PBEsol+SOC gives rhombohedral Cr₃Fe₃Ge₂ (space group R32) a DOS within ~0.2 eV of EF of 1.188 states/eV per atom, a maximum site-projected spin moment of 0.959 Bohr magnetons and a maximum on-site orbital magnetic moment (absolute value) of 0.023 Bohr magnetons.
DSH predicts that monoclinic AuPF₆ (space group C2/c) has a calculated band gap Eg of 7.59 eV.
hybrid DFT (HSE06) predicts that KLiCrO4 (space group I-4) (+2% biaxial strain in the (001) plane) has a relative change in the (001) interplanar spacing of -2.526 %.
DFT (r2SCAN) gives Pb3Si3N8 (space group P-6) (+1.6% biaxial strain in the (0001) plane, other dimensions held) a calculated band gap Eg of 0.21 eV.
HSE06+D3(BJ) gives rhombohedral Sc₂S₂Se (space group R3̄m) a cell volume per atom of 21.3 Å^3/atom.
DFT (r2SCAN) gives monoclinic Al₈N₄AsP₃ (space group Cm) a cell volume per atom of 14.8 Å^3/atom.
mBEEF gives BaAg2GeS3Se (space group P21) (-3% biaxial strain in the (100) plane, other dimensions held) a calculated minimum vertical band gap of 1.045 eV.
Experiment gives unstrained AlN (wurtzite, P63mc) a band gap of 6.1 eV (0 K). hybrid DFT (HSE06) predicts that w-AlN (applied [11̄00]–[112̄0] shear of +4.5%) has a calculated minimum vertical band gap of 5.602 eV, an energy difference ΔE with respect to the unstrained lattice of 8.728 meV per atom and a shear stress component of 5.981 GPa.
hybrid DFT (HSE06) predicts that orthorhombic Ca₂MgRh₂ (space group Immm) has a formation enthalpy of -0.49 eV atom⁻¹.
PET-OMat-S (machine-learned potential) predicts that trigonal LaAu₂CdGa₂ (space group P3̄m1) has a Voigt–Reuss–Hill shear modulus of 27.47 GPa, an E_VRH of 73.60 GPa, an elastic constant C11 of 134.6 GPa, an elastic constant C12 of 73.41 GPa, an elastic constant C13 of 54.44 GPa and an elastic constant C33 of 84.62 GPa.
r2SCAN+D3(BJ) gives C4H10F4SiS2 (space group P21/c) (on the lattice of C4H10F4GeS2) a calculated band gap Eg of 5.60 eV.
DFT (r2SCAN) predicts that monoclinic FePt₂Mn₆ (space group C2/m) (in the unit cell of FePt₂Ni₆) has a ⟨dNN⟩ of 2.486 Å and an average distance from the Mn site to its 12 nearest neighbors of 2.557 Å.
GFN1-xTB (tight binding) predicts that rhombohedral AlB₄NP₄ (space group R3m) has a DOS within ~0.2 eV of EF of 0.098 states/eV per atom.
r2SCAN+D3(BJ) predicts that C10H8As3O6Ta (space group C2) (remark: doubtful) has a directional harmonic mean hole mass ⟨1/mh*⟩⁻¹ of 5.927 m0.
DFT (r2SCAN) predicts that monoclinic Sc₆Bi₂SbS₃ (space group C2/m) has an average distance from the S site to its 6 nearest neighbors of 2.657 Å.
PET-OMAD-S (machine-learned potential) predicts that tetragonal Sn₃SeTe₂ (space group I4/mmm) (remark: without LO-TO splitting) has a highest Γ-point phonon frequency of 106 cm^-1.
OFR2 predicts that monoclinic C₂H₁₀N₂OTe₃W (space group P2₁/c) has a directional harmonic mean hole mass ⟨1/mh*⟩⁻¹ of 1.270 m0.
WC gives cubic TiPtGe (space group P4̄3m) a DOS within ~0.4 eV of EF of 0.608 states/eV per atom.
DFT (LDA) gives orthorhombic RbLi₂BrCl₂ (space group Immm) a cell volume per atom of 22.4 Å^3/atom.
DFT-PBEsol predicts that orthorhombic ordered Mg₀.₇₅Zn₀.₂₅O (space group Cmmm) (remark: doubtful) has a directional harmonic mean hole mass ⟨1/mh*⟩⁻¹ of 1.585 m0.
DFT (r2SCAN) predicts that monoclinic K₄ThO₄ (space group C2/m) has an electron effective mass m* of 0.74 m0.
optB88-vdW predicts that cubic ordered Ge₀.₈₇₅Sn₀.₁₂₅ (space group P4̄3m) has a DOS within ~0.2 eV of EF of 0.051 states/eV per atom.
r2SCAN-L gives cubic HfRuRhIn (space group P4̄3m) (remark: doubtful: it includes the strain energy of another functional's geometry) a ΔE relative to the F4̄3m configuration of -8.256 meV per atom.
rVV10 predicts that C12H18Cd2Cl4N6S2 (space group P-1) has a bulk modulus K of 16 GPa.